Computed values

crystal & space group & system & method & work function [eV] & observed \\
\hline
ThGeS & P$\bar{3}$m1 & (0001) surface & r2SCAN+rVV10 & 4.9 & - \\
Lu2Nb2CN3 & R-3m & (01-18) surface & PBE & 2.7 & - \\
Th$_{5}$Sn$_{3}$ & P6$_{3}$/mcm & (0001) surface & PBE & 3.0 & - \\
CaRhGe & Pnma & (1 0 1) surface & r2SCAN & 2.6 & - \\
Pt$_{2}$Al & Fm$\bar{3}$m & (1 1 1) surface & PBE & 5.2 & - \\
ZnGa8As9 & I-4m2 & (100) surface & r2SCAN & 5.5 & - \\
half-Heusler YNiBi & F-43m & (100) surface, no spin & r2SCAN+rVV10 & 3.4 & - \\
Ca$_{3}$Ni$_{5}$In & Imma & (0 1 0) surface, without spin polarization & r2SCAN & 3.7 & - \\
BaPaIr$_{2}$ & Fm$\bar{3}$m & (3 3 1) surface & r2SCAN & 2.2 & - \\
CsSn$_{2}$ & P$\bar{3}$m1 & (0001) surface & PBE & 1.4 & - \\
fcc Th & - & (1 0 0) surface & PBE & 3.4 & Th (Fm-3m): work function = 3.5 eV (photoelectric) \\
SrGe2 & P-3m1 & (01-12) surface & PBE & 3.3 & - \\